compound & space group & system & functional & remark & result \\
\hline
bare TiN (100) substrate & - & C atom (in C6H14N; bonded to H, N and 2 C; one of 2 alike) of the adsorbed product of the step SiH3* → SiH2* + H* (earlier: SiH3(NiPr2) dissociates at its bond to NiPr2), surface coverage 0.86 nm⁻² & r²SCAN+rVV10 & the product may have lower forms & bond length C-H 1.10 Å; bond length C-N 1.47 Å; bond length C-C 1.53 Å; height above the adsorbate-free surface's top heavy atom 3.1 Å \\
amorphous In-Ga-Zn oxide (In:Ga:Zn = 5:1:6) & - & O atom (bonded to 2 In, 1 Ga and 1 Zn at 1.82 to 2.25 Å), defect-free, quenched sample 6 & r²SCAN with semicore states & such values missed their lab check; a learned potential made the glass & quadrupole coupling C_Q of ¹⁷O 3.48 MHz \\
α-aluminum oxide & - & (La(Al) + Ga(Al)) complex, charge +2, spin 1, about C1 symmetry, nucleus: Ga with 5 O at 1.82 to 2.13 Å, part of the defect, 2.37 Å from the atom with the most spin & HSE06 hybrid DFT & the isotropic part lacks core polarization & principal ⁶⁹Ga hyperfine value (smallest in size) -24.5 MHz; principal ⁶⁹Ga hyperfine value (middle in size) -25.6 MHz; principal ⁶⁹Ga hyperfine value (largest in size) -27.9 MHz \\
InGaZnO4 (IGZO) & P2/m, #10 & (F(i) + W(In)) complex, Ga and Zn ordered in rows, charge +1, spin 1/2, on the In site with 6 O at a mean 2.19 Å, about Cs symmetry, nucleus: In with 6 O at 2.14 to 2.24 Å, 3.31 Å from the atom with the most spin, mean of 2 alike & r²SCAN on HSE06 geometries & sensitive to the k-mesh; the isotropic part lacks core polarization & isotropic ¹¹⁵In hyperfine coupling a 683 MHz; axial ¹¹⁵In hyperfine coupling b (A∥ = a + 2b) 6.11 MHz \\
BF3 adsorbed on hydroxylated monoclinic HfO2(001) with 7.6 × 10¹⁴ bridging OH per cm² & - & intact molecule, surface coverage 0.95 nm^-2 & ωB97M-V//r²SCAN+rVV10 & not checked against measurements & adsorption energy (negative if bound) -1.91 eV \\
BAs (F-43m) with a substitutional carbon concentration of 1.1×10²¹ cm⁻³ (3.12% of the arsenic sublattice) & - & periodic charge-neutral doping, pristine r2SCAN lattice constants, SOC not included & HSE06 on r²SCAN geometries & this method missed its lab check & optical effective mass of the holes 0.354 m_e; unscreened plasma energy 2.11 eV \\
rock-salt AlN co-doped with 4.17 at.% In and 4.17 at.% Y (cation basis) & - & fully relaxed, single Al44In2Y2N48 SQS & r²SCAN+rVV10 & - & volume per cation site 17.43 Å³ \\
single Bi atom adsorbed on Re(0001) & - & - & RPBE & the same calculation in r2SCAN+rVV10 missed its lab check on barriers & hopping diffusion barrier in the easiest direction 0.107 eV \\
Ni (nickel) & Fm-3m, #225 & [100] tensile deformation with full transverse and shear relaxation & DFT (PBEsol) & past the first instability in PBEsol & transverse strain (along [010], at 45% tensile strain) -7.0 % \\
rutile titanium dioxide & - & Hg(Ti) defect, overall spin moment 0 μB when the defect charge is 0, 1 μB when it is -1, metastable arrangement when it is -1 & HISS & one charge is never the lowest (negative U); depends on the cell's size & mass-weighted displacement ΔQ between the charge states (0/-1) 1.39 amu^½ Å; largest displacement of an atom between the charge states (0/-1) 0.11 Å \\
a shorted capacitor of tetragonal (P4mm) PbZr0.5Ti0.5O3 (001) between Pd(001) electrodes & - & 17 cation planes thick, ending in PbO, ordered alloy, fcc Pd strained to fit the film, single domain & spin-polarized r²SCAN+rVV10 on geometries relaxed without spin & the same calculation in r2SCAN+rVV10 missed its lab check; an interface reacted; includes any change in the interface's bonding & change in the electron barrier on polarization switching (pointing away from the electrode minus toward it) -0.23 eV \\
amorphous In-Ga oxide (In:Ga = 1:2) & - & O atom (bonded to 1 In and 2 Ga; 3.20 Å from the defect) at an O vacancy (charge 0; the missing O was bonded to 3 Ga; nearest metals Ga at 1.6 Å, Ga at 1.7 Å, Ga at 2.3 Å, Ga at 2.9 Å and Ga at 3.1 Å) & LAK on r²SCAN geometries & such values missed their lab check; a learned potential made the glass & quadrupole coupling C_Q of ¹⁷O 4.21 MHz \\